DFT results

formula	symmetry	case	method	remark	cell volume per atom [Å³ per atom]
MgMn3AuSn	R3m	-	r2SCAN	not the ground state; doubtful	14.9
hexagonal Ca$_4$N$_2$ClI	P$\bar{6}$m2	at 8 GPa	PBEsol	-	18.2